BrOPaTe [R3m] by r2SCAN shifted to the HSE06 gap+SOC -> refractive index n (λ → ∞) 3.40, optical dielectric constant 11.5, RI at 589 nm 3.04, double refraction at long wavelengths 0.481, birefringence at 589 nm 0.339, photon energy at which the direct absorption coefficient reaches 1 μm⁻¹ 0.75 eV
Zr3CoIn [C2/m] by r2SCAN -> elastic modulus c44 54.9 GPa, elastic modulus c55 44.7 GPa, elastic modulus c66 31.1 GPa, elastic modulus c15 -20.1 GPa, elastic modulus c25 15.7 GPa, elastic modulus c35 19.8 GPa
BaAl2(CO3)2(OH)4·3H2O [P-1] by r2SCAN+rVV10 -> elastic modulus c11 152 GPa, elastic modulus c12 27.7 GPa, elastic modulus c13 36.8 GPa, elastic modulus c22 77.8 GPa, elastic modulus c23 23.6 GPa, elastic modulus c33 63.5 GPa
As4MoV [Cm] by r2SCAN -> average Bader charge of V 1.14 e, average Bader charge of Mo 0.76 e, average Bader charge of As -0.48 e
CaCd3Cl12Cs4 [Im-3m] by r2SCAN+rVV10 -> density of states effective mass for electrons 0.37 m0, effective DOS Nc (T = 300 K) 5.8e+18 cm^-3, energy offset of the second conduction band from the first 2.61 eV, hole effective mass 0.99 m0, mdh* 0.91 m0, effective DOS Nv (T = 300 K) 2.2e+19 cm^-3
Ac2N6PaPu [P21/c] by r2SCAN -> net magnetic moment μ 0.00 Bohr magnetons per atom
N3PV [Amm2] by r2SCAN -> zz component of the V electric-field-gradient tensor in its principal axis system 9.48 ×10²¹ V/m², ηQ(V) 0.30, size of the V NMR quadrupolar coupling CQ 11.9 MHz, highest ν_NQR(V) 2.53 MHz, zz component of the P electric-field-gradient tensor in its principal axis system -3.92 ×10²¹ V/m², ηQ(P) 0.41
NiVO4 [Cm] by r2SCAN+U shifted to the HSE06 gap -> refractive index n (λ → ∞) 3.03, optical dielectric constant 9.20, RI at 589 nm 3.57, double refraction at long wavelengths 0.630, birefringence at 589 nm 0.527, photon energy at which the direct absorption coefficient reaches 1 μm⁻¹ 1.60 eV